{"compound": "Ta3Pt4Cu", "space_group": "Pmmm, orthorhombic", "method": "DFT-HSE06", "density of states N(E) averaged over approximately EF ± 0.2 eV [states/eV per atom]": 0.431, "modulus of rigidity (Hill average) [GPa]": 99.81, "Hill-averaged Young's modulus [GPa]": 264.5, "ν (Hill average)": 0.325, "polycrystalline longitudinal sound velocity [km s⁻¹]": 4.557, "polycrystalline shear wave velocity [km s⁻¹]": 2.321}
{"compound": "VSbO5", "space_group": "P4/nmm", "method": "BEEF-vdW", "electron effective mass [m_0]": 2.02}
{"compound": "BaSr2CaO4", "space_group": "Cmmm, orthorhombic", "method": "DFT-PBEsol", "calculated band-gap energy [eV]": 2.7}
{"compound": "Ti4MoWC4", "space_group": "Pm, monoclinic", "method": "optB88-vdW", "formation energy from the elements [eV per atom]": -0.7}
{"compound": "AuAg4", "space_group": "I4/m, tetragonal", "system": "under an applied pressure of 10 GPa", "method": "DFT-HSE06", "volume [A^3/atom]": 16}
{"compound": "TiNb2Mo", "space_group": "F-43m, cubic", "method": "DFT-PBEsol", "volume [A^3/atom]": 16}
{"compound": "Ti4Pt4In2BiSb", "space_group": "I-4, tetragonal", "system": "+4.5% axial strain along [110] at fixed cross-section", "method": "DFT-r2SCAN", "remark": "doubtful", "static εr": 28}
{"compound": "Cu2Ga3", "space_group": "P-3m1, trigonal", "system": "+1.5% uniaxial deformation along [0001]", "method": "DFT-r2SCAN", "lowest ω_opt(Γ) (< 0 if imaginary) [cm^-1]": 85.97}
{"compound": "Ni2PtAg3Bi6", "space_group": "R-3", "method": "DFT-PBEsol", "bulk modulus B [GPa]": 85}
{"compound": "SrCaAu2Al2", "space_group": "P-3m1, trigonal", "method": "SevenNet-0 (machine-learned potential)", "bulk modulus B [GPa]": 46}
{"compound": "Y3BiS4Se2", "space_group": "Pm, monoclinic", "method": "MGGAC", "electron effective mass [m_0]": 0.77}
{"compound": "germanium selenide", "space_group": "P3m1, trigonal", "measured": "GeSe (orthorhombic, Pnma): band gap = 1.16 eV", "method": "DFT (LDA)", "remark": "doubtful: it relaxed to a cell whose proportions differ from the given one's by over 8%", "calculated band-gap energy [eV]": 0.0}
{"compound": "CsKRb2Te2", "space_group": "P-3m1", "method": "DFT-r2SCAN", "calculated lowest direct bandgap [eV]": 2.105}
{"compound": "TaCrC", "space_group": "P3m1, trigonal", "system": "under biaxial strain of +1.5% in the (11-20) plane", "method": "r²SCAN+SOC", "density of states N(E) averaged over approximately EF ± 0.2 eV [states/eV per atom]": 0.448, "avg. Fermi velocity vF [10⁵ m/s]": 3.906}
{"compound": "hexagonal lithium peroxide", "system": "under biaxial strain of +0.8% in the (10-10) plane", "method": "DFT-r2SCAN", "total energy per atom referenced to zero strain [meV atom⁻¹]": 0.292, "average in-plane stress (tensile positive) [GPa]": 1.494}
{"compound": "VTi2Se4Te2", "space_group": "C2/m, monoclinic", "method": "DFT-HSE06", "density of states N(E) averaged over approximately EF ± 0.2 eV [states/eV per atom]": 0.202, "DOS spin polarization near EF [%]": 32.82, "largest local spin magnetic moment μ_spin [μ_B]": 1.724}